First-principles data

Ag2Ni3F8 in C2/m, no. 12 | r²SCAN+U | formation energy: -1.92 eV per atom
Hf6AgAs2 in P-62m, no. 189 | r²SCAN | resistivity times mean free path along worst axis: 43.5 ×10⁻¹⁶ Ω m²
LiTl2MnBr5 in Cmc2_1, no. 36 | r²SCAN+U+rVV10 | nearest neighbours (Li–Br): 2.44 Å | nearest neighbours (Mn–Br): 2.64 Å | nearest neighbours (Tl–Br): 3.18 Å
C6H7ClN2O3 in P2_1/c, no. 14 | r²SCAN+rVV10 | energy above hull: 419 meV/atom | cohesive energy: 4.56 eV/atom | density: 1.69 g/cm³
BaNiPdSn2 in I-4m2, no. 119 | r²SCAN | mean Bader charge (Ba): 1.30 e | mean Bader charge (Ni): -0.38 e | mean Bader charge (Pd): -0.78 e | mean Bader charge (Sn): -0.07 e
MgPd5Se in P4/mmm, no. 123 | r²SCAN | plasma frequency: 3.33 eV | rms Fermi velocity: 4.33 ×10⁵ m/s | resistivity times mean free path: 22.4 ×10⁻¹⁶ Ω m² | lowest plasma frequency: 2.98 eV | highest plasma frequency: 3.94 eV | resistivity times mean free path along best axis: 20.0 ×10⁻¹⁶ Ω m²
SrAlPuO6 in P-31c, no. 163 | r²SCAN+U | electrons per atom (filled shells, Al 3p): 0.6 | band centre from the valence band top (filled shells, Al 3p): -3.67 eV | electrons per atom (filled shells, Pu 6d): 1.6 | band centre from the valence band top (filled shells, Pu 6d): -3.57 eV | electrons per atom (filled shells, Pu 5f): 4.7 | band centre from the valence band top (filled shells, Pu 5f): -1.94 eV
SnBiSb2 in P4/mmm | r²SCAN+rVV10 | resistivity times mean free path along worst axis: 10.6 ×10⁻¹⁶ Ω m²
Co2MnS4 in Imma | r²SCAN | electrons per atom (filled shells, Co 3d): 7.6 | band centre from the Fermi level (filled shells, Co 3d): -2.33 eV | electrons per atom (filled shells, Mn 3d): 5.3 | band centre from the Fermi level (filled shells, Mn 3d): -3.57 eV | electrons per atom (filled shells, S 3p): 4.7 | band centre from the Fermi level (filled shells, S 3p): -4.12 eV
(XeF2)(N2O4) in P-1, no. 2 | r²SCAN+rVV10 | elastic constant (C24): -2.1 GPa | elastic constant (C25): 0.2 GPa | elastic constant (C26): 2.2 GPa | elastic constant (C34): 0.1 GPa | elastic constant (C35): -2.4 GPa | elastic constant (C36): 0.4 GPa
La2Ag2In in Cmmm, no. 65 | r²SCAN | elastic constant (C44): 21.7 GPa | elastic constant (C55): 32.0 GPa | elastic constant (C66): 31.8 GPa
CrMnFe2 in Immm | r²SCAN | reflectance (450 nm): 52 % | reflectance (550 nm): 58 % | reflectance (633 nm): 59 % | reflectance (650 nm): 60 %
Sc3RuCu2 in P4/mmm, no. 123 | r²SCAN | shear modulus: 50.6 GPa | Young's modulus: 131 GPa | Poisson ratio: 0.30 | density: 5.99 g/cm³ | hydrostatic bulk modulus: 109 GPa | universal anisotropy index: 0.03
La3NSe3 in Pnma, no. 62 | r²SCAN+rVV10 | energy above hull: 0.0 meV/atom | cohesive energy: 5.90 eV/atom | density: 6.02 g/cm³
InP3O9 in Cc | r²SCAN shifted to the HSE06 gap | onset of direct absorption at 1 per μm: 7.02 eV | computed onset above band gap: 0.40 eV | onset of direct absorption at 10 per μm: 7.89 eV | direct absorption at 589 nm: 0.00 per μm | efficiency of an ideal solar cell 0.5 μm thick by direct absorption: 0.0 %
Ba2AlSn2F11 in P3_2, no. 145 | r²SCAN | field gradient Vzz (Al): 0.77 ×10²¹ V/m² | field gradient's asymmetry (Al): 0.73 | quadrupole coupling size (Al): 2.73 MHz | highest NQR line (Al): 0.754 MHz
CrMn2Fe in P4/mmm, no. 123 | r²SCAN | colour CIELAB (L*): 78 | colour CIELAB (a*): -2 | colour CIELAB (b*): -2 | colour CIELAB (C*): 3
Ce3Rh2Si2 in Pbcm | r²SCAN | states at the Fermi level: 1.03 per eV per atom
Pt4Ag in I4/mmm, no. 139 | r²SCAN | mean Bader basin volume (Pt): 15.9 Å³ | mean Bader basin volume (Ag): 14.7 Å³
Na3Ag3NiF8 in R-3m, no. 166 | r²SCAN+U shifted to the HSE06 gap | refractive index at long wavelengths: 1.55 | electronic permittivity: 2.40 | refractive index at 589 nm: 1.57 | birefringence at long wavelengths: 0.000 | birefringence at 589 nm: 0.001 | Abbe number: 47
C12H21NO2 in P-1, no. 2 | r²SCAN+rVV10 | electron mass (along a): 1.8 m_e
SrSc4Te6 in Cmcm | r²SCAN+rVV10 | volume: 28.5 Å³ per atom
Rb3TiSe3 in C2/m, no. 12 | r²SCAN+rVV10 shifted to the HSE06 gap | refractive index at long wavelengths: 2.02 | electronic permittivity: 4.07 | refractive index at 589 nm: 2.22 | birefringence at long wavelengths: 0.165 | birefringence at 589 nm: 0.216 | onset of direct absorption at 1 per μm: 2.07 eV
FeO(O2)(SO4) in P-1, no. 2 | r²SCAN+rVV10 | nearest neighbours (O–O): 1.19 Å | nearest neighbours (S–O): 1.42 Å | nearest neighbours (Fe–O): 1.76 Å
BiIn4SnSe8 in R3m | r²SCAN+rVV10 | states at Fermi level with spin-orbit coupling: 0.18 per eV per atom
La6NiRhIn2 in P-1, no. 2 | r²SCAN | bulk modulus: 45 GPa
K2Y4Sn2S11 in P4/ncc, no. 130 | r²SCAN+rVV10 | field gradient Vzz (Y): -2.71 ×10²¹ V/m² | field gradient's asymmetry (Y): 0.70 | field gradient Vzz (Sn): 7.39 ×10²¹ V/m² | field gradient's asymmetry (Sn): 0.62
ZrTiSi in P4/nmm, no. 129 | r²SCAN | computed band gap: 0.00 eV
FeTiSbO6 in P4_2nm, no. 102 | r²SCAN+U | elastic constant (C11): 274 GPa | elastic constant (C12): 179 GPa | elastic constant (C13): 154 GPa | elastic constant (C33): 444 GPa | elastic constant (C44): 111 GPa | elastic constant (C66): 211 GPa
La2Ni4AlSi in P-3m1, no. 164 | r²SCAN | width of hyperbolic range: 0.00 eV | mean interband ε2 from 800 to 2500 nm: 27
FrIF2 in R-3m | HSE06 | computed band gap: 3.93 eV
Ti5VFe4 in P4/mmm | r²SCAN | electrons per atom (filled shells, Ti 3d): 2.9 | band centre from the Fermi level (filled shells, Ti 3d): -2.23 eV | electrons per atom (filled shells, V 3d): 3.9 | band centre from the Fermi level (filled shells, V 3d): -1.62 eV | electrons per atom (filled shells, Fe 3d): 7.0 | band centre from the Fermi level (filled shells, Fe 3d): -2.02 eV